First-principles data

A Sb-on-Ni substitution in Ni2GeO4 [Fd-3m] (1 of 8 replaced) was studied in DFT (PBEsol), where its net spin moment of the cell equals 13 μB and its largest spin moment on one atom equals 1.536 μB.

A neutral P monovacancy (site 6 of 7) in Al6BP7 [R3m] (supercell of 42 atoms) was studied in r2SCAN meta-GGA, where its net spin moment of the cell equals 1 μB.

Zn substituting for Si (site 1 of 3) in open-framework Si (Si24) [Cmcm] (1 in 60) was studied in DFT (PBEsol) (remark: doubtful: the moment doesn't fit the electron count, so bands are partly filled on this k-mesh), where its net spin moment of the cell equals 0.792 μB and its largest spin moment on one atom equals 0.120 μB.

Within DFT (PBEsol), an Y-on-Ba substitution in NaBaCoH6 [F-43m] (1 of 4 replaced) (remark: doubtful: the moment doesn't fit the electron count, so bands are partly filled on this k-mesh) is found to have a net spin moment of the cell of 0.552 μB and a largest spin moment on one atom of 0.081 μB.

Within rVV10, a neutral In vacancy (next to 1 In and 3 Se) in In2GaSe3 [C2/m] (36-atom cell) is found to have a net spin moment of the cell of 1 μB and a largest spin moment on one atom of 0.359 μB.

Within DFT (PBEsol), F substituting for N in rock-salt CrN [Fm-3m] (1 in 16) (remark: not the ground state; doubtful) is found to have a net spin moment of the cell of 29 μB and a largest spin moment on one atom of 2.090 μB.

Within optB88-vdW, a neutral S monovacancy (site 1 of 7) in HfZr3S7Se [P3m1] (supercell of 36 atoms) (remark: doubtful: the moment doesn't fit the electron count, so bands are partly filled on this k-mesh) is found to have a net spin moment of the cell of 1.508 μB and a largest spin moment on one atom of 0.358 μB.

Neutral Ag on the Pb site (site 1 of 2) in LiAgPb2Cl6 [R3] (supercell of 40 atoms) was studied in AM05, where its net spin moment of the cell equals 0.925 μB and its largest spin moment on one atom equals 0.114 μB.